{"formula": "amorphous SiO2 with 4.1 OH per nm²", "case": "reaction O-[C5H13O2Si]* + Ru(EtCp)2 → O-Ru(EtCp)* + [C5H13O2Si]EtCp (Ru(EtCp)2 = bis(ethylcyclopentadienyl)ruthenium) at a full inhibitor layer of trimethoxy(propyl)silane (bound by Si(nPr)(OMe)3 + H* → SiC5H13O2* + CH4O; 2.8 per nm²), less one molecule per cell,, 1.45 nm² cell, gas at 10 Pa", "xc": "transition-state theory on optB88-vdW//r2SCAN+rVV10", "remark": "not checked against measurements; from a constrained structure, not a true saddle; one patch of a glass that a learned potential made; the slab has a lower form; with estimated vibrations", "log10 of the forward rate constant from the adsorbed state (s⁻¹) at 250 °C": -38.3}
{"formula": "amorphous HfO2 with 6.7 OH per nm²", "case": "reaction O-[C4H12NSi]* + HfI4 → O-HfI3* + [C4H12NSi]I at a full inhibitor layer of bis(dimethylamino)dimethylsilane (bound by SiMe2(NMe2)2 + H* → SiC4H12N* + C2H7N; 1.7 per nm²), less one molecule per cell,, 1.19 nm² cell, gas at 10 Pa", "xc": "transition-state theory on ωB97M-V//r2SCAN+rVV10", "remark": "not checked against measurements; one patch of a glass that a learned potential made; with estimated vibrations", "log10 of the forward rate constant from the adsorbed state (s⁻¹) at 250 °C": -1.2}
{"formula": "clean (0001) surface of ruthenium", "case": "reaction Ru(PhEt)(Et-chd) → Ru(PhEt)* + Et-chd* (Ru(PhEt)(Et-chd) = (1-ethyl-1,4-cyclohexadiene)(ethylbenzene)ruthenium) at a full inhibitor layer of acetylacetone (enol) (bound by Hacac → C5H7O2* + ½ H2; 2.5 per nm²), less one molecule per cell,, 10 Pa gas pressure, 1.57 nm² cell", "xc": "transition-state theory on optB88-vdW//r2SCAN+rVV10", "remark": "not checked against measurements; from a constrained structure, not a true saddle; the inhibitors move aside, over an unknown barrier; with estimated vibrations", "log10 of the forward rate constant from the adsorbed state (s⁻¹) at 250 °C": -11.3}
{"formula": "amorphous Si₃N₄ with surface densities of 4.3 NH₂ and 4.3 NH per nm²", "case": "reaction N-H* + PH2(tBu) → N-PH2* + isobutane (PH2(tBu) = (tert-butyl)phosphine), 10 Pa gas pressure, 1.16 nm² cell", "xc": "transition-state theory on HSE06-D3(BJ)//r2SCAN+rVV10", "remark": "r2SCAN+rVV10 missed its lab check on sticking probabilities; its edge-sharing tetrahedra may be unusually reactive; one patch of a glass that a learned potential made; the slab has a lower form; with estimated vibrations", "log10 of the forward rate constant from the adsorbed state (s⁻¹) at 250 °C": -15.4}
{"formula": "clean (110) surface of tungsten", "case": "reaction HfCp(OMe)3 → Hf(C5H5)(OMe)2* + OMe* (HfCp(OMe)3 = (cyclopentadienyl)trimethoxohafnium) at a full inhibitor layer of bis(dimethylamino)dimethylsilane (bound by SiMe2(NMe2)2 → SiC4H12N* + C2H6N*; 1.3 per nm²), 10 Pa gas pressure, 1.48 nm² cell", "xc": "transition-state theory on rev-vdW-DF2//r2SCAN+rVV10", "remark": "not checked against measurements; a spectator ligand has slipped on or left its metal; an unconfirmed saddle; the inhibitors move aside, over an unknown barrier; with estimated vibrations", "log10 of the forward rate constant from the adsorbed state (s⁻¹) at 250 °C": -13.0}
{"formula": "a-Al₂O₃ with a surface OH coverage of 7.2 per nm²", "case": "reaction [C6H6N]* + MoOCl4 → Cl* + [C6H6N]MoOCl3 at a full inhibitor layer of aniline (bound by aniline + OH* → C6H6N* + H2O; 4.5 per nm²), 10 Pa gas pressure, 1.11 nm² cell", "xc": "transition-state theory on HSE06-D3(BJ)//r2SCAN+rVV10", "remark": "not checked against measurements; a higher saddle may lie on the way; from a constrained structure, not a true saddle; its electronic state is in doubt; one patch of a glass that a learned potential made; the adsorbed precursor is ionized, so this holds only at about one per cell; the constraint may raise the top; the slab has a lower form; with estimated vibrations", "log10 of the forward rate constant from the adsorbed state (s⁻¹) at 400 °C": -12.1}